Computed values

| Crystal | Symmetry | Case | Theory | Remark | top zone-centre optical mode [cm^-1] |
|---|---|---|---|---|---|
| SrBi2O4 | C2/m | +2% uniaxial strain along [001] | r2SCAN+D3(BJ) | without LO-TO splitting | 681 |